Formula & Space group & System & Functional & Remark & k$_{L}$ (T = 200 K) [W/m-K] & k$_{L}$ (T = 400 K) [W/m-K] & k$_{L}$ (T = 600 K) [W/m-K] \\
\hline
4H-SiC & No. 186 & Mn$_\text{Si}$ defect, 4H, site Si_k, q = +1, 2S = 2, n$_{def}$ = 1 × 10²⁰ cm⁻³, no phonon-carrier scattering, directional avg. & r²SCAN + T-matrix and Boltzmann transport & this method missed its lab check on dopants that give free carriers; the defect's scattering is probably a little low; leaves out scattering by the defect's spin or reorientation & 433 & 167 & 109 \\